DFT-PBE predicts that Ag9InSnSb (P4mm) (ε_[110] = +1.6%, uniaxial) has a length of lattice vector a of 4.261 Å, a lattice parameter c of 12.91 Å, a mass density of 9.401 g/cc, a nearest-neighbor distance averaged over all atoms of 2.981 Å, a shortest Ag–X distance (X in the first shell) of 2.981 Å and a longest Ag bond length in the first coordination shell of 3.069 Å.